DFT results

PBEsol (partly with r2SCAN force constants) + T-matrix and Boltzmann transport run on AlN (aluminum nitride), Ni atom occupying an Al lattice site, neutral defect with 3 unpaired electrons, directionally averaged (remark: the same calculation in r2SCAN missed its lab check; leaves out scattering by the defect's spin or reorientation) finished: threshold defect concentration (lowering the lattice thermal conductivity at 300 K by 10%) = 6.8e+18 cm⁻³, threshold defect concentration (lowering the lattice thermal conductivity at 300 K by 50%) = 1.1e+20 cm⁻³
r2SCAN+rVV10 with HSE06 band edges run on molybdenite (molybdenum disulfide) (P6₃/mmc), Au atom occupying a Mo lattice site, Δμi = 0 for all elements, relative to the elemental phases (remark: not checked against measurements) finished: formation energy with Fermi level in mid gap = 7.04 eV, most stable charge with Fermi level in mid gap = 0.00 e
rev-vdW-DF2 run on C₂H₅* dissociation to C₂H₄* and H* on the Co/Si-terminated CoSi(100) surface with 15.4 preadsorbed Si atoms per nm², slab area 1.17 × 10⁻¹⁴ cm² per cell (remark: this method missed its lab check on clean surfaces' barriers; the surface itself rearranges; the layer rearranges into a higher form than its reference, and a lower one may exist) finished: activation barrier from the adsorbed reactant = 1.69 eV, reverse activation barrier from the separately adsorbed products = 1.89 eV, energy of the transition state less that on the clean surface, both relative to the gas = 0.64 eV
DD-RSH-CAM run on tetragonal hafnium oxide, Nb atom occupying a Hf lattice site (remark: this method missed its lab check) finished: highest stable charge = 1 e, lowest stable charge = -1 e
r2SCAN + SOC run on Ta2V3Si (P63/mmc), r2SCAN structure finished: ballistic conductance per area (across the (0001) plane) = 0.656 ×10¹⁵ S/m², ballistic conductance per area (across the (10-10) plane) = 0.489 ×10¹⁵ S/m², ballistic conductance per area (across the (11-20) plane) = 0.501 ×10¹⁵ S/m², ballistic conductance per area (across the (10-11) plane) = 0.556 ×10¹⁵ S/m²
r2SCAN+rVV10 run on Sc-doped polar orthorhombic Hf₀.₇₅Zr₀.₂₅O₂ (Pca2₁) with Sc on 6.25% of cation sites and charge-compensating vacancies on 1.56% of O sites, no applied stress, random alloy modelled by one Hf₂₃Zr₇Sc₂O₆₃ SQS, single-domain, axis convention: 1 the longest axis, 3 parallel to P on the fluorite-referenced branch (remark: not checked against measurements) finished: elastic constant C11 = 390 GPa, elastic constant C22 = 400 GPa, elastic constant C33 = 399 GPa, elastic constant C23 = 132 GPa, elastic constant C13 = 118 GPa, elastic constant C12 = 153 GPa
PBE0-D3(BJ)//ωB97X-D3(BJ) run on gas-phase dissociative ionization e⁻ + W(O)Me → WMe⁺ + O + 2 e⁻ (remark: not checked against measurements) finished: thermochemical threshold energy at 0 K = 14.46 eV
r2SCAN+rVV10 run on w-AlN with 12.5% of the cation sites occupied by Mg and 12.5% by Hf (dopants filling adjacent c-planes in sequence), no applied stress or strain, modeled with an Al₃₆Mg₆Hf₆N₄₈ cell finished: mean Born effective charge of N (perpendicular to c) = -2.61 e, mean Born effective charge of N (along c) = -2.72 e